compound, symmetry, case, theory, mean fractional phonon linewidth ⟨Γ/ω⟩ at T = 300 K from HSE06 [%], "proportion of lattice thermal conductivity due to interband phonon tunnelling at 300 K (Boltzmann transport, HSE06) [%]"
copper zinc oxide (CuZnO2), P-4m2, temperature: 300, Boltzmann equation in the hybrid HSE06, 2.5, 1.12